Computed values

Calculations on the O_i⁰ defect in titanium monosilicide (TiSi) (Cmcm, no. 63) (supercell of 24 atoms, under titanium-rich conditions) with GGA-PBEsol yield an E_f of -1.60 eV.

With HSE, we obtain for Ba2Bi2O2Te3 (C2/m, no. 12) a calculated largest gap near E_F of 1.685 eV and a calculated E_gap (HOMO-LUMO) of 1.685 eV.

Calculations on the V_Si⁰ defect in Ca2PtSi (R3m, no. 160) (vs. pure elements, 28 atoms/cell) with HSE (remark: doubtful: it includes the strain energy of another functional's geometry) yield an E_f of 1.80 eV.

With PBEsol+D3, we obtain for the (110) surface plane of double perovskite NaBa2O6I (11.7 Å thin film) (remark: doubtful: it includes the strain energy of another functional's geometry) an E_surf of 1.09 J/m^2.

With r²SCAN, we obtain for Sr2Fe2OSe2F2 (I4/mmm, no. 139) a largest local magnetic moment (spin contribution) of 3.435 Bohr magnetons.

With GGA-PBEsol, we obtain for RuIr5 (Cmmm) an atomic volume of 13.9 Å³ per atom.

Calculations on GeSi6 (R-3m, no. 166) with DD-r²SCANH yield a calculated largest gap near E_F of 1.114 eV and a calculated E_gap (HOMO-LUMO) of 1.114 eV.

With MACE-MPA-0 (machine-learned potential), we obtain for Nb6AlSi2C3 (Cmcm, no. 63) an E_f of -0.56 eV/atom.

Calculations on Sc2Mn2FeCo3C2 (Fmmm, no. 69) with r²SCAN (remark: doubtful) yield an E_f of -0.13 eV/atom.

With GGA-PBEsol, we obtain for Pd3Ni3GeSi2 (P-62m, no. 189) an atomic volume of 12.6 Å³ per atom.

With GGA-PBEsol, we obtain for the (010) surface plane of Fe5Zn (Cmmm, no. 65) (11.8 Å thin film) an electronic DOS in a window of about ±0.2 eV centered on the Fermi energy of 1.011 states/eV per atom, a near-E_F spin polarization of -22.78 % and a largest local magnetic moment (spin contribution) of 2.589 Bohr magnetons.

With r²SCAN, we obtain for the (100) surface plane of Pt3In (I4/mmm, no. 139) (6.1 Å thin film) a work function φ of 5.10 eV.

With r²SCAN+SOC, we obtain for the (010) surface plane of Sc3TaNb2C6 (C2/m, no. 12) (14.3 Å thin film) an electronic DOS in a window of about ±0.2 eV centered on the Fermi energy of 0.229 states/eV per atom.

Calculations on SrSnH6 (R-3) with GGA-PBEsol yield a photon energy at which the absorption coefficient reaches 10 μm⁻¹ of 2.666 eV, a reflectance (589 nm) of 24.36 %, a refractive index n (λ = 589 nm) of 2.949, an extinction coefficient k at 589 nm of 0.026, a refractive index n (λ = 193 nm) of 1.877 and an extinction coefficient k at 193 nm of 1.791.

With r²SCAN+D3(BJ)-ATM, we obtain for the (0001) surface plane of Sc6Sn2O (P-3m1, no. 164) (10.2 Å thin film) a calculated band gap of 0.00 eV.

Calculations on ScTi7In2C4P2 (P3m1, no. 156) (middle one of the dopant pairs) with HSE yield an electronic DOS in a window of about ±0.4 eV centered on the Fermi energy of 0.367 states/eV per atom.